Q: What does BLYP give for orthorhombic Ni2Si [Pnma, No. 62] (remark: it relaxed far from the starting structure)?
A: The bulk modulus is 156 GPa.
When Ni2Si (Pnma) is measured, the bulk modulus is 147 GPa (Pbnm, third-order Birch-Murnaghan fit to 75 GPa, X-ray diffraction).